Task: estimate the hybrid DFT (HSE06) result for the cesium rubidium thallium bromide Cs2Rb2TlBr5 in No. 5 (remark: doubtful).
Answer: electron band mass 0.70 mₑ

Task: estimate the PBEsol+D3(BJ) result for ZnCd3S2Te2 in No. 25.
Answer: electron band mass 0.07 mₑ

Task: estimate the DFT-LDA result for AgBa2Br5 in C2/c.
Answer: electron band mass 0.34 mₑ

Q: What does DFT (r2SCAN) give for La2SeSHF in P3m1 (1 + 1 superlattice)?
A: The electron band mass is 0.46 mₑ.

Q: What does DFT (r2SCAN) give for the barium ruthenium gallium oxide Ba2RuGaO6 in No. 225 (remark: not the ground state)?
A: The electron band mass is 1.16 mₑ.

Task: estimate the DFT (r2SCAN) result for calcium pyroniobate in No. 36.
Answer: electron band mass 1.43 mₑ

Q: What does SCAN+rVV10 give for the rubidium magnesium phosphide RbMgP in No. 129?
A: The electron band mass is 0.28 mₑ.

Task: estimate the r2SCAN+rVV10 result for Cd2ZnS2Te in I-4m2.
Answer: electron band mass 0.13 mₑ

Task: estimate the rMGGAC result for Cs2SnCl5Br in I4mm.
Answer: electron band mass 0.64 mₑ

Q: What does r2SCAN+D3(BJ) give for Ge3S5Se in Cm (remark: doubtful)?
A: The electron band mass is 0.35 mₑ.

Q: What does DFT (r2SCAN) give for Al2Sc2InYN6 in No. 8?
A: The electron band mass is 0.46 mₑ.

Task: estimate the PBEsol+U result for Ca4TiSiO8 in Cmmm (remark: doubtful).
Answer: electron band mass 1.15 mₑ